SrPd2Si2 (Fddd) was studied in r2SCAN meta-GGA, where its nearest-neighbour Pd–Si distance equals 2.42 Å and its nearest-neighbour Sr–Pd distance equals 3.25 Å.
Within r2SCAN+rVV10, C16H12N2S (#2) is found to have a nearest-neighbour C–H distance of 1.08 Å, a nearest-neighbour C–N distance of 1.15 Å, a minimum C–C interatomic distance of 1.38 Å and a nearest-neighbour C–S distance of 1.76 Å.
PdGa2I6Br2 (#12) was studied in r2SCAN+rVV10, where its nearest-neighbour Ga–Br distance equals 2.29 Å, its nearest-neighbour Ga–I distance equals 2.51 Å and its nearest-neighbour Pd–I distance equals 2.64 Å.
Mo6Fe3PtN2 (#4) was studied in r2SCAN meta-GGA, where its nearest-neighbour Mo–N distance equals 2.08 Å, its minimum Fe–Fe interatomic distance equals 2.41 Å and its nearest-neighbour Fe–Pt distance equals 2.54 Å.
Within r2SCAN+rVV10, C6H4ClCu2N5 (#9) is found to have a nearest-neighbour C–H distance of 1.08 Å, a minimum N–N interatomic distance of 1.32 Å, a nearest-neighbour C–N distance of 1.34 Å, a minimum C–C interatomic distance of 1.38 Å, a nearest-neighbour Cu–N distance of 1.88 Å and a nearest-neighbour Cu–Cl distance of 2.42 Å.
TlScSb2O8 (#65) was studied in r2SCAN meta-GGA, where its nearest-neighbour Sb–O distance equals 1.95 Å, its nearest-neighbour Sc–O distance equals 2.06 Å and its nearest-neighbour Tl–O distance equals 2.20 Å.
Within r2SCAN+rVV10, Cs2CeNdS4 (#164) is found to have a nearest-neighbour Nd–S distance of 2.87 Å, a nearest-neighbour Ce–S distance of 2.88 Å and a nearest-neighbour Cs–S distance of 3.49 Å.
Within r2SCAN meta-GGA, Sc6Fe2Ru (#71) is found to have a minimum Fe–Fe interatomic distance of 2.13 Å, a nearest-neighbour Sc–Ru distance of 2.60 Å and a nearest-neighbour Sc–Fe distance of 2.61 Å.
ReP2O7 (#4) was studied in r2SCAN meta-GGA, where its nearest-neighbour P–O distance equals 1.51 Å and its nearest-neighbour Re–O distance equals 2.00 Å.
Within r2SCAN meta-GGA, Ta4Ru5Ge (#123) is found to have a nearest-neighbour Ru–Ge distance of 2.61 Å and a nearest-neighbour Ta–Ru distance of 2.68 Å.
Within r2SCAN+U, PaGeV2O8 (#35) is found to have a nearest-neighbour Ge–O distance of 1.87 Å, a nearest-neighbour V–O distance of 1.89 Å and a nearest-neighbour Pa–O distance of 2.07 Å.
La5BiTe4 (#139) was studied in r2SCAN+rVV10, where its nearest-neighbour La–Te distance equals 3.23 Å and its nearest-neighbour La–Bi distance equals 3.25 Å.
Ir2FeGa (#225) was studied in r2SCAN meta-GGA, where its nearest-neighbour Ir–Fe distance equals 2.61 Å and its nearest-neighbour Ir–Ga distance equals 2.61 Å.
Within r2SCAN meta-GGA, MgNiPtZn (I-4m2) is found to have a nearest-neighbour Mg–Ni distance of 2.63 Å, a nearest-neighbour Mg–Pt distance of 2.63 Å and a nearest-neighbour Ni–Zn distance of 2.63 Å.
Within r2SCAN+U+rVV10, Ra2MnCl6 (#14) is found to have a nearest-neighbour Mn–Cl distance of 2.51 Å and a nearest-neighbour Ra–Cl distance of 3.18 Å.
Within r2SCAN meta-GGA, Sc2HfAu3 (#65) is found to have a nearest-neighbour Hf–Au distance of 2.89 Å and a nearest-neighbour Sc–Au distance of 2.93 Å.